[r²SCAN] Bi6IrO12 (space group R-3), (11-20) surface: surface energy = 0.30 J m⁻²
[r2SCAN+DMFT at 600 K with a fixed double counting] Ti5Mn7Sn4 (space group P-43m), double counting: fixed, bands: r2scan, kelvin: 600: DMFT magnetic-ion character of the band-edge states (lesser of the two edge values, 0 if there is no gap or a broad band defines it) = 0.00 %
[r²SCAN] HfVZn2 (space group Pmn21): crystallographic density Dx = 9.46 g cm⁻³, energy relative to competing phases = 2 meV/atom, cohesive energy = 3.71 eV atom⁻¹, electronic DOS g(EF) = 0.51 per eV per atom
[r²SCAN] SrMn2PtTe6 (space group P1): E_f = -0.72 eV atom⁻¹
[PET-MAD, harmonic, on a structure that the potential relaxed and DFT didn't] Mg3W5Ag2 (space group P4/nmm): lowest zone-center optical phonon frequency (MLIP, imaginary shown as negative) = 7 cm^-1, highest zone-centre mode wavenumber from an ML force field neglecting LO/TO splitting = 291 cm^-1, MLIP-predicted frequency of the softest cell-doubling mode (negative for an unstable mode) = 2 cm^-1, largest imaginary phonon frequency from a machine-learning potential (given as negative, 0 if none) = 0 cm^-1, maximum phonon frequency (machine-learning potential) = 303 cm^-1, mean phonon frequency ⟨ω⟩ (MLIP) = 156 cm^-1
[r²SCAN] CrCoIrPdPtZn3 (space group P4mm): largest atom-resolved magnetic moment = 2.80 Bohr magnetons, volume magnetization μ0M = 0.20 T, abs(P(EF)) = 15 %, lowest energy among non-FM spin configurations, referenced to FM = -72 meV per magnetic atom
[AFQMC on cohesion (against r2SCAN)] LiI (space group Fm-3m): auxiliary-field quantum Monte Carlo correction to the cohesive energy = 0.16 eV atom⁻¹
[r2SCAN+U] BaMnNbO5 (space group P-1): largest atom-resolved magnetic moment = 3.33 Bohr magnetons, volume magnetization μ0M = 0.00 T, lowest energy among non-FM spin configurations, referenced to FM = -12.4 meV per magnetic atom
[vdW-DF-cx] Ge4Te3S (space group R3m): net spin moment = 0.00 Bohr magnetons per atom
[r²SCAN] YScO3 (space group R3c): crystallographic density Dx = 4.71 g cm⁻³, energy relative to competing phases = 36 meV/atom, cohesive energy = 7.17 eV atom⁻¹; vs lab value: YScO3 (perovskite, Pnma): density = 4.931 g/cm³ (from unit-cell volume)
[r²SCAN] KTlBiF6 (space group P31c), (0001) surface plane: surface energy = 0.31 J m⁻²
[r²SCAN] ZnTiN2 (space group Pmc21), spin polarization neglected: E_f = -1.06 eV atom⁻¹
[r²SCAN] LiFe2Ge (space group Pmmn): bulk modulus = 92 GPa
[r2SCAN+rVV10] Pb2SbF (space group R-3m), (10-14) surface plane: WF = 3.74 eV
[r2SCAN+rVV10] La3MoAs5 (space group P21/c): volume per atom = 25.5 Å^3/atom
[r2SCAN+rVV10] Cd2PF (space group I41/amd), (211) surface (remark: perhaps lowered by a distortion): surface energy = 0.68 J m⁻²